ZnO (P63mc) with Mo on 2.78% of the Zn sites (1.2×10²¹ cm⁻³), periodic array of neutral dopants, at the undoped r2SCAN lattice, site symmetry 3m, no spin-orbit coupling
functional: TASK on r2SCAN geometries
remark: not checked against measurements
theoretical E$_{g}$ (undoped host): 2.069 eV

P42/mnm SnO$_{2}$ containing 8.6×10²⁰ Ta atoms/cm³ in place of 3.12% of the Sn atoms, periodic array of neutral dopants, at the undoped r2SCAN lattice, no spin-orbit coupling
functional: LAK on r2SCAN geometries
remark: not checked against measurements
theoretical E$_{g}$ (undoped host): 2.192 eV

2H-MoSe2 (P63/mmc) with Ta on 3.12% of the Mo sites (5.0×10²⁰ cm⁻³), bulk layered crystal, periodic array of neutral dopants, at the undoped r2SCAN+rVV10 lattice, no spin-orbit coupling
functional: r2SCAN on r2SCAN+rVV10 geometries
remark: not checked against measurements
theoretical E$_{g}$ (undoped host): 0.998 eV

2H-MoTe$_{2}$ (P63/mmc) substitutionally doped with rhenium to 5.4×10²⁰ cm⁻³ (4.17% of the molybdenum sites), bulk layered crystal, periodic array of neutral dopants, at the undoped r2SCAN+rVV10 lattice, site symmetry mm2, no spin-orbit coupling
functional: LAK on r2SCAN+rVV10 geometries
remark: not checked against measurements
theoretical E$_{g}$ (undoped host): 0.942 eV

heavily antimony-doped 4H-SiC (P6_3mc) with 1.56% silicon-site substitution (7.6×10²⁰ cm⁻³), periodic array of neutral dopants, site beside 4 C (hexagonal), at the undoped r2SCAN lattice, site symmetry 3m, no spin-orbit coupling
functional: HSE06 on r2SCAN geometries
remark: not checked against measurements
theoretical E$_{g}$ (undoped host): 3.136 eV

GaAs (F-43m) with Be on 1.56% of the Ga sites (3.4×10²⁰ cm⁻³), periodic array of neutral dopants, at the undoped r2SCAN lattice, no spin-orbit coupling
functional: LAK on r2SCAN geometries
remark: not checked against measurements
theoretical E$_{g}$ (undoped host): 1.416 eV

bulk InAs (F-43m) in which Se substitutes for 6.25% of the As (N_Se = 1.1×10²¹ cm⁻³), periodic array of neutral dopants, at the undoped r2SCAN+rVV10 lattice, no spin-orbit coupling
functional: r2SCAN
remark: not checked against measurements
theoretical E$_{g}$ (undoped host): 0.128 eV

hexagonal GaN (P63mc) with Cd substituting for 2.78% of the Ga atoms (1.2×10²¹ cm⁻³), periodic array of neutral dopants, at the undoped r2SCAN lattice, no spin-orbit coupling
functional: TASK on r2SCAN geometries
remark: not checked against measurements
theoretical E$_{g}$ (undoped host): 2.987 eV